HSE06 hybrid DFT predicts that the (100) surface of GaAl4As2Sb3 (space group I-4m2) (4.2 Å film) has a calculated minimum vertical band gap of 1.742 eV.
SG4 predicts that the (110) surface of Sr3Cu4Al2 (space group C2/m) (16.0 Å film) has a density of states within about 0.2 eV of the Fermi energy of 0.647 states/eV per atom.
r2SCAN meta-GGA predicts that a VMo2O6(001) slab (space group P4_2/mnm, no. 136) (4.2 Å thin film) has a mean nearest-neighbour distance of 1.817 Å, an extent of the slab's atomic coordinates along the surface normal of 3.526 Å and a closest atom–atom distance of 1.779 Å.
HSE03+SOC gives BaZnSe2 (space group P42/m) a calculated energy band gap of 2.64 eV.